r2SCAN+rVV10 predicts that a w-Al₀.₆₇Sc₀.₃₃N(0001) capacitor (Mo(110) electrodes, shorted, V = 0) (8 cation planes thick, ordered alloy with zigzag chains of the rarer cation, at -1% biaxial strain, bcc Mo strained to fit the film, abrupt single-domain model, at the interface that the polarization points away from) (remark: not checked against measurements; the electrode is strained by up to 5.3%) has a distance from the film's outermost cations to the electrode's first plane of 2.59 Å, a buckling of the electrode's first plane of 0.32 Å, a Bader charge of the nearer half of the electrode of 3.41 e/nm², a mean Bader charge of the film's outermost N of -2.02 e and a greatest height of the film's N beyond its outermost cations of 0.90 Å.